| formula | symmetry | system | theory | remark | result |
|---|---|---|---|---|---|
| gold | Fm$\bar{3}$m, No. 225 | in tension along [111], other stresses relaxed | DFT-PBEsol | the same calculation in r2SCAN missed its lab check; in r2SCAN an instability sets in before the peak | ideal tensile strength σ$_{ideal}$ at the first Cauchy stress maximum 10.9 GPa |
| tantalum(IV) carbide | Fm$\bar{3}$m, No. 225 | in tension along [100], other stresses relaxed | DFT-r2SCAN | this method missed its lab check; in r2SCAN an instability sets in before the peak | ideal tensile strength σ$_{ideal}$ at the first Cauchy stress maximum 43.1 GPa; ideal strength normalized by Young's modulus 0.057 |
| InSb | F-43m | in tension along [111], other stresses relaxed | HSE06 on r²SCAN geometries | the same calculation in r2SCAN missed its lab check | ideal tensile strength estimated at the r2SCAN peak strain 8.09 GPa |
| tungsten silicide | I4/mmm, No. 139 | C11b structure, in tension along [101], other stresses relaxed | RPBE | the same calculation in r2SCAN missed its lab check; in r2SCAN an instability sets in before the peak | ideal tensile strength σ$_{ideal}$ at the first Cauchy stress maximum 34.2 GPa |
| elemental silicon | Fd$\bar{3}$m, No. 227 | under a constant hydrostatic tension of 2 GPa, in tension along [111], other stresses relaxed, stress and strain counted from the hydrostatic state | HSE06 on r²SCAN geometries | not checked against measurements | ideal tensile strength estimated at the r2SCAN peak strain 20.4 GPa |
| Ir | Fm-3m | under a constant hydrostatic pressure of 8 GPa, in tension along [111], other stresses relaxed, stress and strain counted from the hydrostatic state | DFT-PBEsol | not checked against measurements; in r2SCAN an instability sets in before the peak | ideal tensile strength σ$_{ideal}$ at the first Cauchy stress maximum 58.5 GPa; engineering strain corresponding to the ideal tensile strength 17.5 % |
| cadmium(II) telluride | F$\bar{4}$3m, No. 216 | in tension along [111], other stresses relaxed | DFT-PBEsol | the same calculation in r2SCAN missed its lab check | ideal tensile strength σ$_{ideal}$ at the first Cauchy stress maximum 7.03 GPa |
| GaAs | F-43m | under a constant hydrostatic tension of 2 GPa, in tension along [100], other stresses relaxed, stress and strain counted from the hydrostatic state | DFT-r2SCAN | not checked against measurements | ideal tensile strength σ$_{ideal}$ at the first Cauchy stress maximum 19.0 GPa; engineering strain corresponding to the ideal tensile strength 32.5 % |
| aluminium | Fm$\bar{3}$m, No. 225 | in tension along [211], other stresses relaxed | DFT-PBEsol | the same calculation in r2SCAN missed its lab check; in r2SCAN an instability sets in before the peak | ideal tensile strength σ$_{ideal}$ at the first Cauchy stress maximum 7.43 GPa |
| molybdenum | Im$\bar{3}$m, No. 229 | under a constant hydrostatic tension of 2 GPa, in tension along [100], other stresses relaxed, stress and strain counted from the hydrostatic state | RPBE | not checked against measurements | ideal tensile strength σ$_{ideal}$ at the first Cauchy stress maximum 26.8 GPa; engineering strain corresponding to the ideal tensile strength 12.5 % |
| titanium(III) nitride | Fm$\bar{3}$m, No. 225 | in tension along [210], other stresses relaxed | DFT-PBEsol | the same calculation in r2SCAN missed its lab check; in r2SCAN an instability sets in before the peak | ideal tensile strength σ$_{ideal}$ at the first Cauchy stress maximum 39.3 GPa |
| elemental ruthenium | Fm$\bar{3}$m, No. 225 | in tension along [111], other stresses relaxed | DFT-PBEsol | the same calculation in r2SCAN missed its lab check; in r2SCAN an instability sets in before the peak | ideal tensile strength σ$_{ideal}$ at the first Cauchy stress maximum 54.5 GPa |